DFT results

- infinite-layer LaNiO2, Mg replacing Ni (Mg_Ni), 1 in 8: HSE06 electronic density of states near the Fermi level (within about 0.4 eV) 0.068 states/eV per atom, spin polarization near the Fermi level 12.67 %, net spin magnetic moment per cell 1.048 μB, maximum atom-resolved spin moment 1.090 μB
- LaCuAlSi2 [I-4m2]: LDA electronic density of states near the Fermi level (within about 0.2 eV) 0.430 states/eV per atom